DFT results

When a film, in (101) orientation, of Ti₃MoCo₂ (about 9 Å thick ({310} on the underlying cubic axes)) is calculated with PBEsol+DMFT, the largest long-lived d-shell local moment in the paramagnetic state is 0.306 Bohr magnetons, the largest instantaneous d-electron local moment is 1.783 Bohr magnetons and the ratio of the quasiparticle effective mass to the band mass is 1.306.

When Rb₂CdNiF₆ [Fm-3m] is calculated with PBEsol+DMFT (remark: not the ground state), the largest long-lived d-shell local moment in the paramagnetic state is 1.933 Bohr magnetons and the largest instantaneous d-electron local moment is 1.950 Bohr magnetons.

We ran PBEsol+DMFT on a (110) slab of RhPtNiGa [F-43m] (8.4 Å film) and found that its largest long-lived d-shell local moment in the paramagnetic state is 0.721 Bohr magnetons, its largest instantaneous d-electron local moment is 1.193 Bohr magnetons and its ratio of the quasiparticle effective mass to the band mass is 1.982.

We ran PBEsol+DMFT on Ta₁₀CoIr [C2/m] and found that its largest long-lived d-shell local moment in the paramagnetic state is 0.504 Bohr magnetons, its largest instantaneous d-electron local moment is 1.562 Bohr magnetons and its ratio of the quasiparticle effective mass to the band mass is 1.185.

We ran PBEsol+DMFT on Sc₂Rh₆B [Fm-3m] and found that its largest long-lived d-shell local moment in the paramagnetic state is 0.086 Bohr magnetons, its largest instantaneous d-electron local moment is 1.238 Bohr magnetons and its ratio of the quasiparticle effective mass to the band mass is 1.136.

We ran PBEsol+DMFT on a neutral cobalt antisite on the manganese site (next to 4 Mn and 4 Sb) in inverse Heusler Mn₂CoSb (32-atom cell) and found that its largest long-lived d-shell local moment in the paramagnetic state is 3.365 Bohr magnetons and its largest instantaneous d-electron local moment is 3.543 Bohr magnetons.

We ran PBEsol+DMFT on Mn substituting for Mg in MgAl2O4 [Cmcm] (1 in 6) and found that its largest long-lived d-shell local moment in the paramagnetic state is 4.834 Bohr magnetons and its largest instantaneous d-electron local moment is 4.850 Bohr magnetons.

When oxygen at the nitrogen position (site 7 of 7) in Hf₄Ti₃N₇ [R3m] (14.3% O) is calculated with PBEsol+DMFT, the largest long-lived d-shell local moment in the paramagnetic state is 0.231 Bohr magnetons and the largest instantaneous d-electron local moment is 1.500 Bohr magnetons.

When W substituting for V in VAu3 [Pmmn] (1 in 8) is calculated with PBEsol+DMFT, the largest long-lived d-shell local moment in the paramagnetic state is 2.751 Bohr magnetons and the largest instantaneous d-electron local moment is 3.088 Bohr magnetons.

When Tl2MnGeCl6 [R-3] is calculated with PBEsol+DMFT (remark: not the ground state), the largest long-lived d-shell local moment in the paramagnetic state is 4.836 Bohr magnetons and the largest instantaneous d-electron local moment is 4.853 Bohr magnetons.

We ran PBEsol+DMFT on La2CoMnO6 [R-3] and found that its largest long-lived d-shell local moment in the paramagnetic state is 2.971 Bohr magnetons and its largest instantaneous d-electron local moment is 3.158 Bohr magnetons.

When copper at the nickel position in O1-NiO₂ (1 in 9) is calculated with PBEsol+DMFT, the largest long-lived d-shell local moment in the paramagnetic state is 0.411 Bohr magnetons and the largest instantaneous d-electron local moment is 1.202 Bohr magnetons.

We ran PBEsol+DMFT on a neutral copper antisite on the manganese site in stannite CuMn₂InSe₄ (32-atom cell) and found that its largest long-lived d-shell local moment in the paramagnetic state is 4.786 Bohr magnetons and its largest instantaneous d-electron local moment is 4.809 Bohr magnetons.

When a film, in (100) orientation, of Pt₅Ag₆ (about 9 Å thick ({211} on the underlying cubic axes), with Pd for the outermost Pt) is calculated with PBEsol+DMFT, the largest long-lived d-shell local moment in the paramagnetic state is 0.016 Bohr magnetons, the largest instantaneous d-electron local moment is 0.515 Bohr magnetons and the ratio of the quasiparticle effective mass to the band mass is 1.004.

We ran PBEsol+DMFT on VCo₃ [R-3m] and found that its largest long-lived d-shell local moment in the paramagnetic state is 0.247 Bohr magnetons, its largest instantaneous d-electron local moment is 1.860 Bohr magnetons and its ratio of the quasiparticle effective mass to the band mass is 1.501.

When D019 MoCo₃ is calculated with PBEsol+DMFT, the largest long-lived d-shell local moment in the paramagnetic state is 0.264 Bohr magnetons and the largest instantaneous d-electron local moment is 1.772 Bohr magnetons.

When lithium at the sodium position in juangodoyite Na₂CuC₂O₆ [P2₁/c] (1 in 8) is calculated with PBEsol+DMFT, the largest long-lived d-shell local moment in the paramagnetic state is 0.839 Bohr magnetons and the largest instantaneous d-electron local moment is 0.929 Bohr magnetons.

When calcium at the yttrium position in YZrCo₂ [P4/mmm] (1 in 8) is calculated with PBEsol+DMFT, the largest long-lived d-shell local moment in the paramagnetic state is 0.486 Bohr magnetons and the largest instantaneous d-electron local moment is 1.501 Bohr magnetons.

We ran PBEsol+DMFT on L12 TaRh₃ and found that its largest long-lived d-shell local moment in the paramagnetic state is 0.048 Bohr magnetons and its largest instantaneous d-electron local moment is 1.262 Bohr magnetons.

When MnCo2 [Fd-3m] is calculated with PBEsol+DMFT, the largest long-lived d-shell local moment in the paramagnetic state is 3.592 Bohr magnetons and the largest instantaneous d-electron local moment is 3.744 Bohr magnetons.

We ran PBEsol+DMFT on the (100) surface of Nb4N5 [I4/m] (3.4 Å film) and found that its largest long-lived d-shell local moment in the paramagnetic state is 0.088 Bohr magnetons, its largest instantaneous d-electron local moment is 1.551 Bohr magnetons and its ratio of the quasiparticle effective mass to the band mass is 1.068.

We ran PBEsol+DMFT on a (010) slab of FeBi₂F₈ [C2/m] (11.0 Å film) and found that its largest long-lived d-shell local moment in the paramagnetic state is 3.923 Bohr magnetons and its largest instantaneous d-electron local moment is 3.933 Bohr magnetons.

We ran PBEsol+DMFT on BaRuIrGe₂ [I-4m2] and found that its largest long-lived d-shell local moment in the paramagnetic state is 0.084 Bohr magnetons, its largest instantaneous d-electron local moment is 1.436 Bohr magnetons and its ratio of the quasiparticle effective mass to the band mass is 1.078.

When the (010) surface of Hf3RhCo2 [Cmmm] (13.4 Å film) is calculated with PBEsol+DMFT, the largest long-lived d-shell local moment in the paramagnetic state is 0.496 Bohr magnetons, the largest instantaneous d-electron local moment is 1.487 Bohr magnetons and the ratio of the quasiparticle effective mass to the band mass is 1.418.